DFT results

Q: What does vdW-DF-cx give for CoRu in Cmmm, no. 65 (pressurized to 6 GPa)?
A: The magnetic moment per atom is 0.99 Bohr magnetons per atom.

Q: What does LDA give for Sr2RuNbO6 in I4/m, no. 87?
A: The magnetic moment per atom is 0.08 Bohr magnetons per atom.